When a neutral missing copper atom (VCu) in CuAg$_{2}$Au$_{5}$ [#12] (supercell of 32 atoms) is calculated with r²SCAN, the density of states within about 0.4 eV of the Fermi level is 0.268 states/eV per atom. We ran DD-r2SCANH on ordered ZnSe$_{0.25}$Te$_{0.5}$S$_{0.25}$ [#8] and found that its computed band gap is 2.17 eV.